Calculated properties

Nb5InC2 (Immm) was studied in r2SCAN meta-GGA, where its shear modulus equals 83 GPa and its Young's modulus equals 220 GPa.